DFT results

crystal  symmetry  case  method  substitution energy [eV]
Y₈Si₃PTe₄  R3̄m, No. 166  Gd_Y (next to 3 Si and 3 Te), 1 of 16 replaced  MACE-MPA-0 (machine-learned potential)  0.00